DFT results

Calculations on a top Ga atom (originally bonded to 5 F) carrying 2 Br (the surface has 2 F fewer) on GaF$_3$(01-12) at its fivefold site (cell area 2.01 nm²) with r2SCAN+rVV10 (remark: a state may be metastable) yield a Bader charge of the Ga atom of 2.02 e, a total Bader charge of the ligands of -0.87 e, an outward displacement of the Ga atom of 0.25 Å, a length of the Ga atom's shortest bond to the surface of 1.87 Å and a number of the Ga atom's remaining bonds to the surface of 4.